Calculated properties

| Formula | Space group | Method | Remark | ΔE_mix vs. I-42d LiGaS2 and I-42d LiGaSe2 [meV per atom] |
|---|---|---|---|---|
| Ga2Li2Se3S | C2 | AM05 | doubtful: it includes the strain energy of another functional's geometry | 2.604 |